Y on the Hf sublattice at the (110) twin boundary of monoclinic HfO2, substituting on the most compressed Hf site, charge -1, one solute atom per 1.15 nm²
functional: r²SCAN
remark: not checked against measurements; no finite-size charge correction
segregation energy relative to a substitutional site in bulk HfO2 (negative = favorable segregation): 0.00 eV